Within DFT-r2SCAN, the (010) surface of RuPdGeSi in Pmn21 (11.3 Å film) is found to have a mean nearest-neighbour distance of 2.453 Å, a vertical distance between the film's topmost and bottommost nuclei of 10.55 Å and a shortest nearest-neighbor distance of 2.420 Å.

Within DFT-r2SCAN, the (100) surface of NiZn13 in C2/m (10.4 Å film) is found to have a mean nearest-neighbour distance of 2.523 Å, a vertical distance between the film's topmost and bottommost nuclei of 9.365 Å and a shortest nearest-neighbor distance of 2.498 Å.

Within DFT-r2SCAN, the (11-20) facet of strontium copper germanide SrCuGe in P-6m2 (12.5-Å-thick slab) is found to have a mean nearest-neighbour distance of 2.650 Å, a vertical distance between the film's topmost and bottommost nuclei of 10.55 Å and a shortest nearest-neighbor distance of 2.331 Å.

Within DFT-r2SCAN, the (1 0 0) facet of intermetallic CaZn2GaAl in Imm2 (12.2-Å-thick slab) is found to have a mean nearest-neighbour distance of 2.644 Å, a vertical distance between the film's topmost and bottommost nuclei of 10.59 Å and a shortest nearest-neighbor distance of 2.469 Å.

The (0 1 0) facet of cesium tin zinc telluride Cs2SnZn2Te4 in C2/m (4.5-Å-thick slab) was studied in DFT-HSE06, where its mean nearest-neighbour distance equals 2.865 Å, its vertical distance between the film's topmost and bottommost nuclei equals 2.779 Å and its shortest nearest-neighbor distance equals 2.532 Å.

Within DFT-r2SCAN, the (1 0 0) facet of magnesium nickel phosphide MgNi2P2 in I4/mmm (9.6-Å-thick slab) is found to have a mean nearest-neighbour distance of 2.297 Å, a vertical distance between the film's topmost and bottommost nuclei of 7.918 Å and a shortest nearest-neighbor distance of 2.160 Å.

Within DFT-r2SCAN, the (1 1 0) facet of intermetallic TiPdNiAl in F-43m (8.5-Å-thick slab) is found to have a mean nearest-neighbour distance of 2.518 Å, a vertical distance between the film's topmost and bottommost nuclei of 6.466 Å and a shortest nearest-neighbor distance of 2.417 Å.

Within DFT-HSE06, the (0 0 1) facet of calcium tin fluoride CaSnF6 in Fm-3m (12.7-Å-thick slab) is found to have a mean nearest-neighbour distance of 2.001 Å, a vertical distance between the film's topmost and bottommost nuclei of 12.42 Å and a shortest nearest-neighbor distance of 1.910 Å.

The (1 1 0) facet of barium bismuth sulfide Ba4Bi2S in C2/m (8.9-Å-thick slab) was studied in DFT-HSE06, where its mean nearest-neighbour distance equals 3.179 Å, its vertical distance between the film's topmost and bottommost nuclei equals 7.753 Å and its shortest nearest-neighbor distance equals 2.982 Å.

Within DFT-r2SCAN, the (1 1 0) facet of intermetallic WPt5Cu4 in P4/mmm (7.8-Å-thick slab) is found to have a mean nearest-neighbour distance of 2.606 Å, a vertical distance between the film's topmost and bottommost nuclei of 5.938 Å and a shortest nearest-neighbor distance of 2.567 Å.

Within DFT-r2SCAN, the (1 0 0) facet of intermetallic SrPtAgGa2 in P4/nmm (4.4-Å-thick slab) is found to have a mean nearest-neighbour distance of 2.632 Å, a vertical distance between the film's topmost and bottommost nuclei of 2.622 Å and a shortest nearest-neighbor distance of 2.445 Å.

The (11-20) surface of TiNiAl2 in P3m1 (5.6 Å film) was studied in DFT-r2SCAN, where its mean nearest-neighbour distance equals 2.444 Å, its vertical distance between the film's topmost and bottommost nuclei equals 4.341 Å and its shortest nearest-neighbor distance equals 2.316 Å.

Within DFT-r2SCAN, the (1 0 0) facet of intermetallic PtPd6Ag2 in C2/m (4.1-Å-thick slab) is found to have a mean nearest-neighbour distance of 2.697 Å, a vertical distance between the film's topmost and bottommost nuclei of 2.807 Å and a shortest nearest-neighbor distance of 2.602 Å.

Within DFT-PBEsol, the (1 0 0) facet of terbium silver telluride TbAgTe2 in P-421m (13.9-Å-thick slab) (remark: not the ground state) is found to have a mean nearest-neighbour distance of 2.824 Å, a vertical distance between the film's topmost and bottommost nuclei of 13.94 Å and a shortest nearest-neighbor distance of 2.680 Å.

The (1 1 0) facet of titanium niobium carbide TiNb2C2 in C2/c (13.3-Å-thick slab) was studied in DFT-r2SCAN, where its mean nearest-neighbour distance equals 2.095 Å, its vertical distance between the film's topmost and bottommost nuclei equals 12.04 Å and its shortest nearest-neighbor distance equals 2.048 Å.

Within HSE06+D3, an atomically thin sheet of ordered In0.75Ga0.25Se0.75S0.25 in Pmc21 (1L nanosheet) is found to have a mean nearest-neighbour distance of 2.521 Å, an out-of-plane distance between the outermost atoms of 5.205 Å, a lattice parameter along the a axis of 3.914 Å and a b-axis length of 6.780 Å.